hybrid DFT (HSE06) run on diamond cubic Si (Fd-3m), Al on Si's site next to interstitial Fe, charge +1, spin 2, about Cs symmetry, nucleus: Si with 3 Si at 2.35 to 2.40 Å, 1 Al at 2.51 Å and 1 Fe at 2.61 Å, 2.61 Å from the atom with the most spin, mean of 2 alike (remark: the isotropic part lacks core polarization) finished: isotropic hyperfine constant a(²⁹Si) = -10.5 MHz, axial component b of the ²⁹Si hyperfine tensor (A∥ = a + 2b) = -3.31 MHz